Within transition-state theory on rev-vdW-DF2//r2SCAN+rVV10, the reaction O-H* + Hf(OtBu)4 → O-Hf(OtBu)3* + tBuOH (Hf(OtBu)4 = tetrakis(tert-butoxo)hafnium) at a full inhibitor layer of (dimethylamino)trimethylsilane (bound by SiMe3(NMe2) + H* → SiC3H9* + C2H7N; 2.8 per nm²), less one molecule per cell, on OH-terminated amorphous SiO₂ (4.1 OH nm⁻²) (10 Pa gas pressure, 1.45 nm² cell) (remark: not checked against measurements; one patch of a glass that a learned potential made; the slab has a lower form; with estimated vibrations) is found to have a Arrhenius activation energy of the reaction from the adsorbed state (250 °C) of 0.73 eV, a log10 of the rate constant of the reaction from the adsorbed state in s⁻¹ (250 °C) of 3.8, a log10 of the reverse rate constant in s⁻¹ (250 °C) of 7.1, a Arrhenius activation energy of desorption of the gaseous product (250 °C) of 0.40 eV, a log10 of the rate constant of desorption of the gaseous product in s⁻¹ (250 °C) of 11.5 and a log10 of the reaction probability per collision (250 °C) of -10.3.
The reaction Mo(CO)6 → Mo(CO)5* + CO at a full inhibitor layer of benzenethiol (bound by PhSH + NH2* → C6H5S* + NH3; 3.4 per nm²), less one molecule per cell, on amorphous Si₃N₄ film surface with NH₂ and NH site densities of 4.3 and 4.3 nm⁻², respectively (10 Pa gas pressure, 1.16 nm² cell) was studied in transition-state theory on ωB97M-V//r2SCAN+rVV10 (remark: not checked against measurements; an unconfirmed saddle; its edge-sharing tetrahedra may be unusually reactive; one patch of a glass that a learned potential made; the slab has a lower form; with estimated vibrations), where its Arrhenius activation energy of the reaction from the adsorbed state (250 °C) equals 1.45 eV, its log10 of the rate constant of the reaction from the adsorbed state in s⁻¹ (250 °C) equals -2.1, its log10 of the reverse rate constant in s⁻¹ (250 °C) equals 2.8 and its log10 of the reaction probability per collision (250 °C) equals -14.6.